Simulation summary

[PBEsol] CoPt₄Cu₃ in I4/mmm: average volume per atom = 13.2 Å³/atom